Computed values

gas-phase dissociation OSiMe3⁺ (rearranged) → Si(O)Me2 + CH3⁺, parent molecule: trimethylsiloxyl radical | ωB97M-V//ωB97X-D3(BJ) (remark: not checked against measurements) | dissociation energy at 0 K: 4.90 eV
[In(H2O)6]³⁺(aq) + NH2OH(aq) ⇌ [In(NH2OH)(H2O)5]³⁺(aq) + H2O, ligand, in any protonation state: hydroxylamine | ωB97M-V/C-PCM//B3LYP-D4 with no outer waters (remark: the same calculation in ωB97M-V/SMD missed its lab check) | log10 of the binding constant at 25 °C: 5.9
wurtzite Al0.75Sc0.25N with As on 2.08% of the anion sites, stress-free, one quasi-random Al36Sc12N47As cell | DFT (LDA) (remark: the same calculation in r2SCAN+rVV10 missed its lab check) | optical permittivity perpendicular to c: 5.29 | optical permittivity along c: 5.64
Ca2GePd2 (Fdd2, #43), at the r2SCAN equilibrium geometry, lattice constants ordered c < a < b | DFT-PBEsol | ballistic conductance per area (across the (001) plane): 0.104 ×10¹⁵ S/m² | ballistic conductance per area (across the (100) plane): 0.171 ×10¹⁵ S/m² | ballistic conductance per area (across the (010) plane): 0.207 ×10¹⁵ S/m² | ballistic conductance per area (across the (110) plane): 0.189 ×10¹⁵ S/m² | ballistic conductance per area (across the (101) plane): 0.124 ×10¹⁵ S/m² | ballistic conductance per area (across the (011) plane): 0.123 ×10¹⁵ S/m²
Ba/Nb co-doped tetragonal HfO2 (P42/nmc) with 3.12% Ba and 6.25% Nb on the cation sites, no applied stress, one SQS realization with cell contents Hf29Nb2BaO64 | r2SCAN+rVV10 (remark: the tetragonal cell is distorted, and is tetragonal only on average) | effective coordination number of O: 3.3 | mean bond length of O: 2.129 Å
MgF2(110), ligand transfer F* + SiHCl(CH3)2 → Cl* + SiHF(CH3)2, which hands Cl to a top Mg atom (originally bonded to 5 F), lateral cell area of 1.58 nm² | rev-vdW-DF2//r2SCAN+rVV10 (remark: not checked against measurements) | adsorption energy before reaction (negative if bound): -0.87 eV | reaction energy (from the separated reactants to the adsorbed products, before desorption): -0.40 eV
hexagonal La2O3 (P-3m1, #164), oxygen–lanthanum divacancy (Va_O–Va_La), charge -2, spin 1/2, on the O site with 4 La at a mean 2.39 Å, about Cs symmetry, nucleus: La with 7 O at 2.36 to 2.75 Å, 5.51 Å from the atom with the most spin | DD-PBE0 on HSE06 geometries (remark: the isotropic part lacks core polarization) | isotropic ¹³⁹La hyperfine coupling a: 11.5 MHz | axial ¹³⁹La hyperfine coupling b (A∥ = a + 2b): 0.39 MHz
HfO2(-111) (monoclinic, fluorinated surface, 18.3 F/nm²), reaction Hf* + F* + CH4(g) → Hf(CH3)* + HF(g) at a top Hf atom (originally bonded to already come out onto the surface, 6.3 Å from its site, and has 6 F), with surface reconstruction, 1.31 nm² surface cell | HSE06-D3(BJ)//r2SCAN+rVV10 (remark: not checked against measurements; the surface has many rebuilt forms, and lower ones may exist; the surface is metastable, as it has a lower form) | reaction energy of the ligand's uptake: 2.25 eV
SiHOC(CH3)(CHC(CH3)(O)) adsorbed on Sc/Si-terminated ScSi(010) (axes c < a < b) | rev-vdW-DF2 (remark: this method missed its lab check; the program warned about an electronic state) | formation energy (against CH4(g), H2O(g), SiH4(g) and H2(g)): 1.96 eV
amorphous InGaZnO4 (a-InGaZnO4), O atom (bonded to 2 In, 1 Ga and 1 Zn at 1.89 to 2.36 Å), undefected host, quenched structure no. 1 | LAK on r2SCAN geometries (remark: such values missed their lab check; a learned potential made the glass) | quadrupole coupling C_Q of ¹⁷O: 1.51 MHz
OH-terminated amorphous SiO2 (4.1 OH nm⁻²), trichloro(cyclopentadienyl)hafnium adsorbed on a full inhibitor layer of (dimethylamino)trimethylsilane (bound by SiMe3(NMe2) + H* → SiC3H9* + C2H7N; 2.8 per nm²), 1.45 nm² slab cell, gas phase at 10 Pa | transition-state theory on optB88-vdW//r2SCAN+rVV10 (remark: not checked against measurements; one patch of a glass that a learned potential made; the slab has a lower form; with estimated vibrations) | log10 of the equilibrium fractional coverage by the intact molecule, ignoring reactions (250 °C): -7.4
two H sitting in one O vacancy of amorphous Ga-Zn oxide having Ga:Zn = 1:1 | DD-PBE0 (remark: a learned potential made the glass; not checked against measurements) | standard deviation over sites of the transition level (+2/0): 0.29 eV | standard deviation over sites of the transition level (+2/0, after any downhill hop at each charge): 0.20 eV